First-principles data

CsKCaI4 [I4mm] | r²SCAN+rVV10 | effective mass of conduction electrons within the a–b plane 0.41 m0
Y2S3 [C2/m] | r²SCAN+rVV10 | conduction-band effective mass along the [101] axis 0.35 m0 | electron mass parallel to the b-axis 0.40 m0 | conduction-band effective mass along the [10−1] axis 0.90 m0
Pb2BrCl3 [P3m1] | r²SCAN+rVV10 | effective mass of conduction electrons within the a–b plane 0.45 m0 | effective electron mass in the c direction 29 m0
tetragonal Ca2ZnN2 [I4/mmm, no. 139] | r²SCAN | effective mass of conduction electrons within the a–b plane 0.83 m0
triclinic C16H14N4NiO6S4 [P-1, no. 2] | r²SCAN+rVV10 | electron effective mass at 4° from the b axis 2.0 m0 | effective mass mn* for electrons 8° away from the a axis 3.9 m0 | electron effective mass at 5° from the normal to the ab plane 21 m0
orthorhombic magnesium hydroxyfluoride [Pnma, no. 62] | r²SCAN | electron mass parallel to the b-axis 0.49 m0 | electron effective mass along a 0.49 m0 | effective electron mass in the c direction 0.50 m0
orthorhombic FrPH4 [Cmcm, no. 63] | r²SCAN | effective electron mass in the c direction 0.58 m0 | electron effective mass along a 0.71 m0 | electron mass parallel to the b-axis 2.8 m0
triclinic C16H12Cl3NO3 [P-1, no. 2] | r²SCAN+rVV10 | effective electron mass at 13° to the [110] direction 40 m0
rhombohedral Ba3AgUS6 [R-3c, no. 167] | r²SCAN+rVV10 | effective mass of conduction electrons within the a–b plane 2.9 m0 | effective electron mass in the c direction 2.6 m0
trigonal barium manganese niobate [P-3m1, no. 164] | r²SCAN+U | effective mass of conduction electrons within the a–b plane 0.85 m0 | effective electron mass in the c direction 0.96 m0
K2SnP2 [Ibam] | r²SCAN+rVV10 | effective electron mass in the c direction 0.83 m0 | electron effective mass along a 1.2 m0 | electron mass parallel to the b-axis 1.5 m0
Fr2SnBrCl5 [I4mm] | r²SCAN+rVV10 | effective mass of conduction electrons within the a–b plane 0.60 m0 | effective electron mass in the c direction 0.50 m0
rhombohedral Mn3PdO8 [R-3m, no. 166] | r²SCAN+U+rVV10 | effective mass of conduction electrons within the a–b plane 0.90 m0 | effective electron mass in the c direction 1.9 m0
monoclinic Sr2CeNpN4 [P2/m, no. 10] | r²SCAN | electron mass parallel to the b-axis 0.87 m0 | effective electron mass at 13° to the [101] direction 1.1 m0 | effective electron mass at 12° to the [10−1] direction 1.7 m0
monoclinic barium tellurite [P2_1, no. 4] | r²SCAN | electron mass parallel to the b-axis 2.2 m0 | effective mass mn* for electrons 8° away from the a axis 4.5 m0 | electron effective mass at 8° from the normal to the ab plane 9.7 m0
monoclinic LiFe3Cl8 [C2/m, no. 12] | r²SCAN+U+rVV10 | electron effective mass along a 7.9 m0 | electron mass parallel to the b-axis 17 m0
NaHg2GaCl4 [P1] | r²SCAN+rVV10 | effective mass mn* for electrons 6° away from the a axis 0.33 m0 | effective mass of electrons (17° from the normal to the a–c plane) 0.45 m0 | effective electron mass along c* 0.98 m0
tetragonal La2AgCuO2Se2 [P-4m2, no. 115] | r²SCAN | effective mass of conduction electrons within the a–b plane 0.31 m0 | effective electron mass in the c direction 0.40 m0
tetragonal PbZr3O8 [I-42m, no. 121] | r²SCAN | effective mass of conduction electrons within the a–b plane 1.1 m0 | effective electron mass in the c direction 0.98 m0
CaGeSe2 [Pm] | r²SCAN+rVV10 | electron mass parallel to the b-axis 0.21 m0 | effective mass mn* for electrons 5° away from the a axis 0.24 m0 | electron effective mass at 5° from the normal to the ab plane 1.2 m0
orthorhombic Sr2InGaS5 [Cmc2_1, no. 36] | r²SCAN | electron effective mass along a 0.20 m0 | effective electron mass in the c direction 0.91 m0 | electron mass parallel to the b-axis 1.9 m0
triclinic Er7C2NI12 [P-1, no. 2] | r²SCAN+rVV10 | effective electron mass at 3° to the [111] direction 0.95 m0 | effective electron mass at 21° to the [11−1] direction 1.5 m0 | effective electron mass at 11° to the [1−10] direction 12 m0
monoclinic Np2ZrS6 [C2/m, no. 12] | r²SCAN+rVV10 | electron mass parallel to the b-axis 8.3 m0 | electron effective mass along a 30 m0
triclinic CsPuGeS4 [P-1, no. 2] | r²SCAN+rVV10 | effective electron mass at 8° to the [1−10] direction 4.8 m0 | effective electron mass at 6° to the [110] direction 37 m0